Within rev-vdW-DF2, Al$_3$CoTi$_4$(010) surface [#8] (7.5 Å slab) (remark: doubtful: it includes the strain energy of another functional's geometry) is found to have a specific surface energy of 1.97 J/m².
Within PET-OMat-S (machine-learned potential), TlHg(110) surface [#221] (10.6 Å slab) is found to have a specific surface energy of 0.15 J/m².
The (010) surface of Fe2Pt2PdNi [Cm] (7.6 Å film) was studied in r2SCAN, where its specific surface energy equals 2.16 J/m².
Ga$_2$Ni$_4$Sr(101) surface [#140] (5.2 Å slab) was studied in r²SCAN+rVV10, where its specific surface energy equals 1.42 J/m².
Within HSE06, SnCdO$_3$(010) surface [#11] (11.4 Å slab) is found to have a specific surface energy of 1.10 J/m².
IrRu$_2$(10$\bar{1}$0) surface [#164] (4.7 Å slab) was studied in PBEsol, where its specific surface energy equals 3.10 J/m².
orthorhombic CrB(100) surface (8.7 Å slab) was studied in HSE06 (remark: doubtful: it includes the strain energy of another functional's geometry), where its specific surface energy equals 4.55 J/m².
Within AM05, GaCuMn(11$\bar{2}$0) surface [#187] (10.2 Å slab) (remark: doubtful: it includes the strain energy of another functional's geometry) is found to have a specific surface energy of 1.90 J/m².
GaPd$_2$MgSr(100) surface [#119] (6.3 Å slab) was studied in HISS+SOC (remark: doubtful: it includes the strain energy of another functional's geometry), where its specific surface energy equals 0.91 J/m².
Within HSEsol+SOC, Al$_6$Au$_2$Pd(001) surface [#71] (19.0 Å slab) (remark: doubtful: it includes the strain energy of another functional's geometry) is found to have a specific surface energy of 1.42 J/m².
Within r2SCAN, IrTa(100) surface [#51] (20.6 Å slab) is found to have a specific surface energy of 2.41 J/m².
CrNb(110) surface [#221] (4.3 Å slab) was studied in PBEsol+SOC (remark: doubtful: it includes the strain energy of another functional's geometry), where its specific surface energy equals 2.77 J/m².